With GGA-PBEsol, we obtain for a Ge dopant on an In site in zinc-blende AsIn (q = +1) (remark: the host's gap nearly or wholly closes in this functional) a stretching force constant between Ge and As (the 4 nearest As) of 4.9 eV/Å².